DFT results

BaMnCl₆ (space group C2/c, No. 15) was studied in r2SCAN+U+rVV10, where its energy above hull equals 0.0 meV/atom and its density equals 3.19 g/cm³.